Calculated properties

Calculations on a vacancy of W next to interstitial H in 2H-WSe2 (P63/mmc) (2H polytype, at the measured lattice, charge -1, atom: W with 1 H at 1.86 Å and 6 Se at 2.53 to 2.55 Å, 1.9 Å from the defect) with r2SCAN ΔSCF (remark: such values missed their lab check, which had only other elements; the ground state's spin is unsure) yield a W 4f core-level shift (CLS) referenced to the ideal bulk crystal of -0.22 eV, an initial-state contribution to the W 4f core-level shift relative to the perfect crystal of -0.26 eV and a ΔE$_{B}$(W 4f) due to final-state effects (vs. the pristine host) of 0.04 eV.
With HSE06 ΔSCF on r2SCAN geometries, we obtain for the V$_{W}$–C$_{S}$ pair in 2H-WS$_{2}$ (2H polytype, at the measured lattice, charge -2, atom: W with 1 C at 2.25 Å and 5 S at 2.37 to 2.49 Å, 2.2 Å from the defect) (remark: such values missed their lab check, which had only other elements) a W 4f core-level shift (CLS) referenced to the ideal bulk crystal of -0.89 eV.
Calculations on the W$_{In}$–Mg$_{Zn}$ pair in InGaZnO$_{4}$ (P2/m) (Ga and Zn ordered in rows, charge +3, on the In site with 6 O at 2.15 to 2.21 Å, atom: W with 6 O at 1.87 to 2.05 Å, part of the defect) with HSE06 ΔSCF on r2SCAN geometries (remark: such values missed their lab check, which had only other elements) yield a W 4f core-level shift with respect to W_Ga in the +3 charge state of -0.34 eV.